Computed values

| formula | symmetry | case | functional | remark | quadrupole coupling eQVzz/h of ⁶⁹Ga [MHz] | net spin on the atom (in its Voronoi cell) [electrons] |
|---|---|---|---|---|---|---|
| wurtzite GaN | P63mc | Li on Ga's site next to Mn on Ga's site, charge +1, spin 1/2, about Cs symmetry, nucleus: Ga with 4 N at 1.92 to 2.03 Å, 3.2 Å from the atom with the most spin, mean of 2 alike | PBEsol on HSE06 geometries | the ground state is unsure; may not be the lowest state of this charge; may be spin-contaminated | 23.2 | 0.010 |
| β-Ga2O3 | - | N(O)–Zn(Ga) complex, charge +2, spin 1, on the Ga site with 4 O at a mean 1.84 Å and the O site with 3 Ga at a mean 1.91 Å, about C1 symmetry, nucleus: Ga with 5 O at 1.89 to 2.05 Å, 3.05 Å from the atom with the most spin | r2SCAN on HSE06 geometries | the ground state is unsure | 27.3 | 0.009 |